Simulation summary

compound; space group; case; method; remark; result; observed
strontium cadmium antimonide (SrCd2Sb2); P-3m1, trigonal; -; GGA-PBEsol; doubtful; electronic density of states near the Fermi level (within about 0.2 eV) 0.024 states/eV per atom; -
TiN (titanium(III) nitride); -; P = 10 GPa; GGA-PBEsol; -; "electronic density of states near the Fermi level (within about 0.2 eV) 0.386 states/eV per atom; average band velocity magnitude at EF 7.563 10⁵ m/s; arithmetic mean of the Voigt and Reuss shear moduli 222.1 GPa; E_Hill 548.2 GPa; elastic constant C11 748.5 GPa; elastic constant C12 141.6 GPa"; "TiN (Fm-3m) at ambient pressure: shear modulus = 173 GPa (Brillouin scattering), Young's modulus = 450 GPa (298 K); TiN (cubic, Fm-3m) at ambient pressure: C11 = 625 GPa, C12 = 165 GPa"
Pt (platinum); -; +3% [110] uniaxial strain; AM05+SOC; -; "electronic density of states near the Fermi level (within about 0.2 eV) 1.550 states/eV per atom; average band velocity magnitude at EF 4.154 10⁵ m/s; strain energy Es 5.583 meV/atom; stress along the uniaxial loading direction (positive for tension) 3.632 GPa"; -
tetragonal hafnium(II) hydride; -; (001) in-plane biaxial strain of -0.8%; GGA-PBEsol; -; "electronic density of states near the Fermi level (within about 0.2 eV) 0.184 states/eV per atom; average band velocity magnitude at EF 4.711 10⁵ m/s; direction-averaged ωp 3.980 eV; Drude plasma frequency for light polarized in the basal plane 3.933 eV; c-axis Drude plasma frequency 4.074 eV; mean ρ0 × λ over crystal directions 18.51 10⁻¹⁶ Ω m²"; -